Simulation summary

When the Σ21 (541)[-111] symmetric tilt grain boundary in fcc Ag is calculated with r2SCAN meta-GGA (remark: not checked against measurements; may depend on the cell's size), the work of separation to the crystal's plain, relaxed faces is 1.69 J/m².
When the Σ5 (430)/(100)[001] asymmetric tilt grain boundary in bcc Ta is calculated with r2SCAN meta-GGA (remark: not checked against measurements), the work of separation to the crystal's plain, relaxed faces is 3.74 J/m² and the work of cleaving the perfect crystal on the boundary's planes is 5.34 J/m².